First-principles data

r2SCAN meta-GGA run on LaPtSi3 (I4mm) finished: minimum over directions of the r2SCAN phonon-limited resistivity ρ at 300 K = 17.42 micro-ohm cm, resistivity anisotropy ρ_max/ρ_min (r2SCAN) = 2.63, Ziman resistivity ρ_e-ph at T = 77 K (r²SCAN) = 2.80 micro-ohm cm, temperature coefficient of the phonon-limited resistivity at 300 K in r2SCAN = 0.386 % per K, τ_Drude (300 K, r2SCAN) = 10.8 fs, r2SCAN plasma frequency = 4.54 eV
Boltzmann equation in r2SCAN run on NaZnInTe3 (Cc), temperature: 300 finished: average κ_L (r2SCAN, 300 K) = 0.98 W m⁻¹ K⁻¹, lattice thermal conductivity along the least conductive direction at 300 K (BTE, r2SCAN) = 0.94 W m⁻¹ K⁻¹, κ_L,max/κ_L,min at 300 K (r2SCAN, BTE) = 1.12, mean relative phonon linewidth at 300 K (BTE, r2SCAN) = 4.0 %, r2SCAN BTE coherent share of κ_lat at 300 K = 11 %
r2SCAN+rVV10 run on La2Th3Si3C (P63/mcm) finished: mass density = 7.90 g/cc, cohesive energy E_c = 6.17 eV per atom, electronic DOS g(E_F) = 0.746 per eV per atom
r2SCAN meta-GGA run on Lu3Al (Pm-3m) finished: ΔE_f = -0.20 eV per atom
DFT (PBEsol) run on CaLaMg2 (Fm-3m) finished: resistivity ρ at 300 K = 39.2 micro-ohm cm
HSE06 hybrid DFT run on SrMgH4 (Cmc21) (remark: without LO-TO splitting) finished: highest optical phonon frequency at Γ = 1426 1/cm
r2SCAN+rVV10 run on lead monosulfide (I41/amd) finished: static dielectric constant κ = 226.0 [experiment: PbS (Fm-3m): static permittivity = 172 (300 K, low frequency)]
r2SCAN meta-GGA run on SrAlSiN3 (Cc) finished: static dielectric constant κ = 11.9